Zn4S3Te (space group Amm2), substitutional Bi on the Te site, 1 in 4 | r²SCAN | calculated gap between filled and empty levels 0.000 eV
Ba2MgSeO6 (space group Fm-3m) | HSE | calculated gap between filled and empty levels 2.647 eV
Cd2HgZnTe4 (space group Amm2), Sb substituting for Te (next to 2 Cd and 2 Hg), 1 in 16 | GGA-PBEsol | calculated gap between filled and empty levels 0.000 eV
HgZn3STe3 (space group P3m1), neutral Hg-on-S antisite, 32-atom cell | HSE | calculated gap between filled and empty levels 0.000 eV
Ba2Lu2O5 (space group Ima2), substitutional P on the O site (site 1 of 3), 1 in 20 | r²SCAN | calculated gap between filled and empty levels 0.871 eV
AgCu2BiF8 (space group I-4), neutral Ag-on-Cu antisite (site 2 of 2), 24-atom cell | HSE | calculated gap between filled and empty levels 0.867 eV | net spin moment of the cell 4 μB | largest spin moment on one atom 0.828 μB
TiS3 (titanium trisulfide) (space group P21/m), substitutional Pb on the S site (site 3 of 3), 1 in 24 | r²SCAN+rVV10 | calculated gap between filled and empty levels 0.000 eV
PbCdSTe (space group Pmm2), neutral S vacancy defect (next to 2 Cd and 4 Pb), 32-atom cell | MS1 | calculated gap between filled and empty levels 0.000 eV
Ga6As5Sb (space group P3m1), neutral Ga vacancy defect (site 2 of 6), 36-atom cell | HSE | calculated gap between filled and empty levels 0.000 eV | net spin moment of the cell 1 μB | largest spin moment on one atom 0.170 μB
NaFeSO4F (space group P-1), substitutional H on the O site (site 4 of 4), 1 in 16 | HSE | calculated gap between filled and empty levels 2.141 eV | net spin moment of the cell 1 μB | largest spin moment on one atom 3.543 μB
SnS2 (tin disulfide) (space group I-42d), substitutional Bi on the Sn site, 1 in 10 | evGW@r²SCAN | calculated gap between filled and empty levels 1.552 eV
L12 Pd3Sn (space group Pm-3m), substitutional Ni on the Pd site, 1 in 24 | HSE | calculated gap between filled and empty levels 0.000 eV | net spin moment of the cell 0.005 μB | largest spin moment on one atom 0.161 μB
Ru7SSi8 (space group P1), close pair | GGA-PBEsol | calculated gap between filled and empty levels 0.000 eV
MgVO3 (space group Cmcm), substitutional Nb on the vanadium site, 1 in 8 | HSE | calculated gap between filled and empty levels 1.854 eV | net spin moment of the cell 8 μB | largest spin moment on one atom 1.064 μB
Ta3Nb3AsP5 (space group P1), substitutional Hf on the Ta site (next to 4 As and 2 P), 1 in 12 | r²SCAN | calculated gap between filled and empty levels 0.000 eV
Mg3Nb6O11 (space group P-3m1), substitutional Li on the Nb site, 1 in 12 | DFT-LDA | calculated gap between filled and empty levels 0.000 eV
cinnabar CdTe (space group P3121), Sc substituting for Cd, 1 in 12 | HSE (remark: doubtful: a missing or small moment may come from starting with too little spin, or none) | calculated gap between filled and empty levels 0.000 eV
InAl3P4 (space group R3m), neutral P vacancy defect (site 2 of 4), 32-atom cell | HSE | calculated gap between filled and empty levels 0.000 eV
Zr3PTe14 (space group P1), far pair | rVV10 | calculated gap between filled and empty levels 0.000 eV
SrAl6HfO12 (space group C2), neutral Al vacancy defect (site 4 of 4), 40-atom cell | RS-DDH | calculated gap between filled and empty levels 2.709 eV | net spin moment of the cell 3 μB | largest spin moment on one atom 0.436 μB
In7P2Sb5 (space group P1), neutral P vacancy defect (site 1 of 2), 28-atom cell | HSE | calculated gap between filled and empty levels 0.000 eV
2H delafossite copper aluminum oxide, substitutional Fe on the Al site, 1 in 8 | HSE | calculated gap between filled and empty levels 0.931 eV | net spin moment of the cell 3 μB | largest spin moment on one atom 2.945 μB
ZrS3 (zirconium trisulfide) (space group P21/m), substitutional Zn on the S site (site 2 of 3), 1 in 36 | DFT-LDA (remark: doubtful: the k-mesh, or the interpolation on it, may be too coarse) | calculated gap between filled and empty levels 0.000 eV
MgMn5O8 (space group I-4m2), substitutional Mo on the Mn site (site 1 of 2), 1 in 10 | r²SCAN (remark: not the ground state) | calculated gap between filled and empty levels 0.000 eV
MgIn2SnAs4 (space group I-42m) | BEEF-vdW | calculated gap between filled and empty levels 0.000 eV
Ga4AsSb3 (space group P-4m2), neutral Sb vacancy (site 1 of 2), 32-atom cell | GGA-PBEsol | calculated gap between filled and empty levels 0.000 eV
stannite Cu2HgGeS4, substitutional Ni on the Hg site, 1 in 4 | r²SCAN+rVV10 (remark: doubtful: the moment doesn't fit the electron count, so bands are partly filled on this k-mesh) | calculated gap between filled and empty levels 0.000 eV
Cu2HgSnS4 (space group Pmn21), substitutional As on the S site (site 3 of 3), 12.5% As | r²SCAN+SOC | calculated gap between filled and empty levels 0.000 eV
Mg6VZnO8 (space group P4/mmm) | HSEsol | calculated gap between filled and empty levels 1.558 eV | largest spin moment on one atom 2.372 μB
α-arsenic telluride, substitutional Bi on the Te site (site 1 of 3), 16.7% Bi | DFT-LDA | calculated gap between filled and empty levels 0.000 eV
ZrSnS4 (space group P1), substitutional Bi on the Sn site (site 1 of 2), 1 in 4 | TASK | calculated gap between filled and empty levels 0.000 eV
RbIn5S8 (space group C2/m), substitutional As on the S site (site 4 of 4), 1 in 16 | DD-r²SCANH | calculated gap between filled and empty levels 1.336 eV | net spin moment of the cell 1 μB | largest spin moment on one atom 0.404 μB